First-principles data

r2SCAN+rVV10 gives Na2Ba3HgPo2Te2 (space group P4/nmm) a heat of formation of -1.45 eV per atom.
DFT (r2SCAN) gives LaPd2Ga2 (space group I4/mmm) a heat of formation of -0.84 eV per atom.
DFT (r2SCAN) predicts that NaMgSiTeSe2 (space group C2/m) has a heat of formation of -0.97 eV per atom.
r2SCAN+rVV10 predicts that Y5Ag2Sb (space group I4/mcm) has a heat of formation of -0.52 eV per atom.
DFT (r2SCAN) gives PaPt3 (space group Pm-3m) a heat of formation of -0.92 eV per atom.
DFT (r2SCAN) gives Ni2RhPt (space group P4/mmm) a heat of formation of -0.05 eV per atom.
PBE0 gives tetragonal HfO2 a heat of formation of -3.60 eV per atom. In experiments on HfO2 (monoclinic, P21/c), the formation enthalpy is -1144.7 kJ/mol (298 K).
DFT (r2SCAN) predicts that half-Heusler HfCoAs has a heat of formation of -0.82 eV per atom.
DFT (r2SCAN) gives Ta2O4(CO3) (space group P2/m) a heat of formation of -2.55 eV per atom.
DFT (r2SCAN) predicts that Y5GaSiS3 (space group Cm) has a heat of formation of -1.71 eV per atom.
DFT (r2SCAN) predicts that La4Ni2O9 (space group P42/nnm) has a heat of formation of -2.79 eV per atom.
r2SCAN+rVV10 gives Cs2Ba25Ti2O28 (space group P4mm) a heat of formation of -2.78 eV per atom.